First-principles data

Task: estimate the r2SCAN+rVV10 result for a 5-layer stack of WSe2 in AbA BcB CbC AcA CaC stacking (sites lettered from the bottom, anions in capitals).
Answer: a (constrained to the monolayer lattice constant a_ML) 3.303 Å

Q: What does r2SCAN+rVV10 give for a parallel WS₂ bilayer whose stacking order changes from AbA BcB to AbA CaC as one layer slides over the other (site letters run upward through the stack, cations lowercase and anions uppercase)?
A: The a (constrained to the monolayer lattice constant a_ML) is 3.173 Å, the electrostatic potential step change (top − bottom, in vacuum) is 106.3 mV and the half the magnitude of the change in 2D out-of-plane polarization on switching is 0.471 pC/m.

Task: estimate the LDA result for rhombohedrally stacked 8-layer MoSe₂ with the layer sequence AbA BcB CaC AbA BcB CaC AbA BcB (site letters run upward through the stack, cations lowercase and anions uppercase) (remark: not checked against measurements).
Answer: a (constrained to the monolayer lattice constant a_ML) 3.244 Å, electrostatic potential difference (vacuum above minus vacuum below) -483.7 mV and out-of-plane dipole moment per unit area P_2D (positive upward) -4.283 pC/m

Q: What does rev-vdW-DF2 give for a bilayer of MoSSe (Se-Mo-S from the bottom) on MoSe2 sliding from AbA BaB to AbA CbC stacking (stacking listed bottom to top, anions in uppercase, layers strained to a common in-plane lattice constant) (remark: not checked against measurements)?
A: The a-axis lattice constant is 3.259 Å, the electrostatic potential step change (top − bottom, in vacuum) is 8.3 mV and the half the magnitude of the change in 2D out-of-plane polarization on switching is 0.037 pC/m.

Task: estimate the optB86b-vdW result for parallel bilayer InSe sliding from the AbbA BccB to the AbbA CaaC configuration (biaxial strain ε = -2%, site order: bottom to top, uppercase = anion) (remark: not checked against measurements).
Answer: lattice constant set equal to that of the correspondingly strained monolayer 3.942 Å, electrostatic potential step change (top − bottom, in vacuum) 31.0 mV, half the magnitude of the change in 2D out-of-plane polarization on switching 0.137 pC/m, 2D elastic coefficient C11 for an individual layer 59.6 N/m and 2D elastic coefficient C12 for an individual layer 18.6 N/m

Q: What does rev-vdW-DF2 give for a 5-monolayer MoS₂ film with AbA CaC AbA CaC AbA stacking order (site letters run upward through the stack, cations lowercase and anions uppercase) (remark: not checked against measurements)?
A: The a (constrained to the monolayer lattice constant a_ML) is 3.163 Å, the interlayer binding energy per unit area per interface is 22.65 meV Å⁻², the electrostatic potential difference (vacuum above minus vacuum below) is 0.0 mV and the out-of-plane dipole moment per unit area P_2D (positive upward) is 0.000 pC/m.

Q: What does rev-vdW-DF2 give for a stack of MoS2, MoS2 and WS2 (bottom to top) in AbA CaC BcB stacking (stacking listed bottom to top, anions in uppercase, layers strained to a common in-plane lattice constant) (remark: not checked against measurements)?
A: The a-axis lattice constant is 3.166 Å, the interlayer binding energy per unit area per interface is 22.63 meV Å⁻², the electrostatic potential difference (vacuum above minus vacuum below) is 161.5 mV and the out-of-plane dipole moment per unit area P_2D (positive upward) is 1.430 pC/m.

Task: estimate the r2SCAN+rVV10 result for a 4-layer stack of H-MoTe2 in AbA BcB CbC AcA stacking (site letters run upward through the stack, cations lowercase and anions uppercase).
Answer: a (constrained to the monolayer lattice constant a_ML) 3.536 Å

Task: estimate the optB86b-vdW result for a bilayer of α-In2Se3 (fourfold side down) on α-In2Se3 (fourfold side up) sliding from AcBbA BcCaB to AcBbA CaAbC stacking (sites lettered from the bottom, anions in capitals) (remark: not checked against measurements; a layer's own planes slip at some shifts, so it may keep its form only by symmetry).
Answer: a (constrained to the monolayer lattice constant a_ML) 4.047 Å, electrostatic potential step change (top − bottom, in vacuum) 20.6 mV and half the magnitude of the change in 2D out-of-plane polarization on switching 0.091 pC/m

Task: estimate the optB86b-vdW result for a 5-layer stack of BN in Ab Bc Ab Ca Ac stacking (sites lettered from the bottom, anions in capitals) (remark: not checked against measurements).
Answer: a (constrained to the monolayer lattice constant a_ML) 2.510 Å, interlayer binding energy per unit area per interface 25.49 meV Å⁻², electrostatic potential difference (vacuum above minus vacuum below) -149.9 mV and out-of-plane dipole moment per unit area P_2D (positive upward) -1.327 pC/m

Q: What does optB86b-vdW give for a stack of MoSe2, MoSe2 and WSe2 (bottom to top) in AbA BaB AcA stacking (sites lettered from the bottom, anions in capitals, strained to a common lattice) (remark: not checked against measurements)?
A: The a-axis lattice constant is 3.293 Å, the interlayer binding energy per unit area per interface is 25.07 meV Å⁻², the electrostatic potential difference (vacuum above minus vacuum below) is -10.8 mV and the out-of-plane dipole moment per unit area P_2D (positive upward) is -0.096 pC/m.

Q: What does r2SCAN+rVV10 give for a bilayer of WSSe (Se-W-S from the bottom) on MoSSe (S-Mo-Se from the bottom) sliding from AbA BaB to AbA CbC stacking (stacking listed bottom to top, anions in uppercase, layers strained to a common in-plane lattice constant) (remark: not checked against measurements)?
A: The a-axis lattice constant is 3.236 Å, the biaxial strain of the MoSSe (S-Mo-Se from the bottom) layer is 0.02 %, the magnitude of the electrostatic potential step across a lone MoSSe layer on this lattice is 0.741 V, the biaxial strain of the WSSe (Se-W-S from the bottom) layer is -0.02 %, the magnitude of the electrostatic potential step across a lone WSSe layer on this lattice is 0.716 V and the electrostatic potential step change (top − bottom, in vacuum) is -3.4 mV.

Q: What does optB86b-vdW give for a 0°-aligned PtS₂-on-HfS₂ heterobilayer shifting laterally from AbC AbC to AbC BcA registry (stacking listed bottom to top, anions in uppercase, layers strained to a common in-plane lattice constant) (remark: not checked against measurements)?
A: The a-axis lattice constant is 3.576 Å, the electrostatic potential step change (top − bottom, in vacuum) is 79.6 mV and the half the magnitude of the change in 2D out-of-plane polarization on switching is 0.352 pC/m.

Q: What does r2SCAN+rVV10 give for a parallel bilayer of GaSe-type AlS on H-MoTe2 sliding from AbA BccB to AbA CaaC stacking (stacking listed bottom to top, anions in uppercase, layers strained to a common in-plane lattice constant) (remark: not checked against measurements)?
A: The a-axis lattice constant is 3.547 Å, the biaxial strain of the H-MoTe2 layer is 0.3 %, the biaxial strain of the GaSe-type AlS layer is -0.28 %, the electrostatic potential step change (top − bottom, in vacuum) is -3.9 mV, the half the magnitude of the change in 2D out-of-plane polarization on switching is 0.017 pC/m and the interlayer binding energy (in AbA BccB stacking) is 17.23 meV/Å².

Task: estimate the optB86b-vdW result for a bilayer of MoSSe (Se-Mo-S from the bottom) on MoSSe (S-Mo-Se from the bottom) sliding from AbA BcB to AbA CaC stacking (site letters run upward through the stack, cations lowercase and anions uppercase) (remark: not checked against measurements).
Answer: a (constrained to the monolayer lattice constant a_ML) 3.225 Å, electrostatic potential step change (top − bottom, in vacuum) 75.8 mV, half the magnitude of the change in 2D out-of-plane polarization on switching 0.336 pC/m, 2D elastic coefficient C11 for an individual layer 127.1 N/m and 2D elastic coefficient C12 for an individual layer 28.4 N/m

Q: What does LDA give for a parallel bilayer of Bi2Se3 on InSe sliding from AbbA BcAbC to AbbA CaBcA stacking (stacking listed bottom to top, anions in uppercase, layers strained to a common in-plane lattice constant) (remark: not checked against measurements)?
A: The a-axis lattice constant is 4.020 Å, the electrostatic potential step change (top − bottom, in vacuum) is 31.2 mV, the half the magnitude of the change in 2D out-of-plane polarization on switching is 0.138 pC/m, the sliding barrier (out of AbbA CaBcA stacking) is 27.82 meV per unit cell, the sliding barrier per area (out of AbbA CaBcA stacking) is 1.988 meV/Å² and the sliding barrier (out of AbbA BcAbC stacking) is 23.86 meV per unit cell.